DFT results

## LaPd₅P₂ (#71)
r²SCAN results
worst-axis resistivity scaling figure of merit ρ0 × λ: 23.6 ×10⁻¹⁶ Ω m²

## YAl₃N₄ (#8)
r²SCAN results
VB1–VB2 splitting: 0.23 eV

## Na₄AlCr₃O₈ (#166)
HSE results
max abs(m) in Cr atomic spheres: 2.47 Bohr magnetons

## Ca₃Ni₈Pt (#166)
r²SCAN results
calculated SOC-corrected band gap: 0.00 eV

## CsErMnBr₆ (#149)
r2SCAN+U+rVV10 results
effective density of states at the valence band edge at 300 K: 4.3e+20 cm^-3
splitting between the top valence band and the next same-spin band: 0.00 eV
energy separation between the spin-up and spin-down valence-band maxima: 0.62 eV

## Hf₅Cu₃ (#123)
r²SCAN results
average interband ε₂ between 800 and 2500 nm: 39

## ordered Zr₀.₅Ti₀.₅CoSb (#6)
r²SCAN results
effective mass of electrons: 1.80 m₀

## IrPtZn₄Si₂ (#187)
r²SCAN results
Ir–Si nearest-neighbor distance: 2.37 angstrom
Pt–Si nearest-neighbor distance: 2.37 angstrom
Ir–Zn nearest-neighbor distance: 2.62 angstrom
dNN(Zn–Zn): 2.68 angstrom

## Cu₂AuSi (#25)
r²SCAN results
Cu 3d orbital occupancy per atom: 9.7
mean energy of the filled copper 3d states measured from the Fermi level: -3.36 eV
Au 5d orbital occupancy per atom: 9.7
mean energy of the filled gold 5d states measured from the Fermi level: -5.43 eV
Si 3p orbital occupancy per atom: 3.1
mean energy of the filled silicon 3p states measured from the Fermi level: -4.64 eV

## HfTaMo (#107)
r²SCAN results
worst-axis resistivity scaling figure of merit ρ0 × λ: 16.0 ×10⁻¹⁶ Ω m²

## Sr3Co2WO9 (C2/m)
r2SCAN+U results
effective mass of electrons: 2.80 m₀

## Ti3Rh2 (P4/mmm)
r²SCAN results
avg. Bader charge (Ti): 1.01 e
avg. Bader charge (Rh): -1.51 e